TiCuZnGa [#47]; PBEsol; phonon-limited resistivity at 300 K: 19.7 μΩ cm
Ta₂CrFe [#123]; BEEF-vdW; lowest optical phonon at the zone centre (negative if imaginary): 88.70 cm⁻¹
In₂SnTe₂S₃ [#1]; B1WC (remark: doubtful: it includes the strain energy of another functional's geometry); energy of mixing from In2SnS5 and In2SnTe5 in the P1 structure: 19.74 meV/atom
HgZn₄S₄Te [#160]; r2SCAN; mean electron effective mass: 0.14 m_e
ScGe₂InSeS₄ [#8]; optB86b-vdW (remark: doubtful: it includes the strain energy of another functional's geometry); formation energy: -0.83 eV/atom
NiPt₅Fe₂ [#139], -2.4% isotropic strain within the (001) plane; HISS; density of states within about 0.2 eV of the Fermi level: 0.298 states/eV per atom; spin polarisation near the Fermi level: 6.05 %; largest spin moment on one atom: 3.602 μB; energy relative to the unstrained cell: 14.81 meV/atom; mean in-plane stress, positive in tension: -6.887 GPa
Sc₂AlN₃ [#139], -1% isotropic strain within the (001) plane; PBE0; computed smallest direct gap: 2.172 eV
Ca₅Bi₂O₂ [#123]; HSE06; volume: 24.2 Å³/atom
YAlO₃ [#11]; r2SCAN; formation energy: -3.63 eV/atom; vs experiment: YAlO3 (perovskite, Pnma): formation enthalpy = -1813.4 kJ/mol (298 K)
InB5P6 [R3]; GFN1-xTB (tight binding) (remark: without LO-TO splitting); highest zone-center phonon frequency: 722 cm-1
Pb₂SiGe₃ [#156]; PBEsol; lowest optical phonon at the zone centre (negative if imaginary): 27.57 cm⁻¹
BaRhIrSn2 [I-4m2]; SG4; formation energy: -0.52 eV/atom
ZnVF6 [P312]; r2SCAN; volume: 11.6 Å³/atom
In₄AlPSb₄ [#160]; AM05; density of states within about 0.2 eV of the Fermi level: 0.046 states/eV per atom
CaPdCl5 [C2/c]; PBEsol; volume: 24.9 Å³/atom
Be₃SnS₂Te₂ [#156], at 6 GPa; r²SCAN+SOC; volume: 19.0 Å³/atom
LaAg₅ [#216]; r2SCAN; lowest optical phonon at the zone centre (negative if imaginary): 55.59 cm⁻¹
Ti₂ZrNi [#123]; mBEEF; volume: 16.4 Å³/atom
SrNiSn₂Si [#107]; PET-OMat-S (machine-learned potential); volume: 22.4 Å³/atom
Ti₂HfNbRu₄ [#123]; r²SCAN+D3(BJ); volume: 15.2 Å³/atom
SrCu₂Te₂ [#139], uniaxial strain ε = +2.4% along [100]; r2SCAN; volume: 24.8 Å³/atom
MoP [P-6m2], +1.5% biaxial strain in the (0001) plane, other dimensions held; LDA; density of states within about 0.2 eV of the Fermi level: 0.448 states/eV per atom; mean Fermi velocity: 5.592 10⁵ m/s
MoW₃O₁₂ [#6], -0.8% isotropic strain within the (001) plane; HSE06 (remark: doubtful: two programs disagree under PBEsol); computed band gap: 2.75 eV
AgCdAlS₃ [#8]; optB88-vdW+U; computed band gap: 0.83 eV